## polar orthorhombic HfO₂ (space group 29) with cation-site Ba at 6.25% and compensating O vacancies on 3.12% of the O sublattice, (111) film at +2% biaxial strain, one quasi-random Hf30Ba2O62 cell
r2SCAN+rVV10 results
effective coordination number of barium: 7.3
mean bond distance of Ba to its bonded neighbours: 2.638 Å
effective coordination number of hafnium: 6.4
mean bond distance of Hf to its bonded neighbours: 2.128 Å
effective coordination number of oxygen: 3.2
mean bond distance of O to its bonded neighbours: 2.131 Å